Simulation summary

Crystal, Symmetry, Theory, Result
Ta7NbC8, "C2/m, no. 12", DFT-PBEsol, average DOS within approximately ±0.4 eV of the Fermi level 0.318 states/eV per atom
Al3P2Sb, "P3m1, no. 156", GW (G0W0@LDA), calculated bandgap 0.67 eV